Formula & Symmetry & Functional & Cell volume per atom [Å^3/atom] \\
\hline
La3GeTe2 & #70 & r²SCAN+rVV10 & 32.9 \\
Be2SeS & #160 & HSE06 & 15.6 \\
MoReSi4 & P4/mmm & r²SCAN & 13.2 \\
BaO6 & P41212 & r²SCAN & 24.0 \\